At the PBEsol level, wurtzite cadmium sulphide (at 4.5 GPa) shows a mean electron mass of 0.13 m_e. Experiment gives CdS (P63mc) at ambient pressure an electron mass of 0.2 m_e (at Γ). According to r2SCAN, HfTiC in R3m has a volume of 15 Å³/atom. According to PBEsol, sodium hydrogen difluoride in R-3m (remark: without LO-TO splitting) has a top optical phonon of 1710 cm-1. In experiments on it, the highest zone-centre phonon is 1500 cm⁻¹ (A2u, HF2 asymmetric stretch, broad band, vibrational and neutron spectroscopy). At the HSE06 level, Na2ClF in P4/mmm shows a calculated band gap of 7.0 eV.